Simulation summary

crystal	system	theory	open-circuit longitudinal sound velocity along the c axis [km s⁻¹]
lithium- and phosphorus-codoped wurtzite AlN, with 16.7% and 16.7% of cation sites occupied, respectively	fully relaxed Al32Li8P8N48 supercell, one special quasi-random structure	r²SCAN	9.58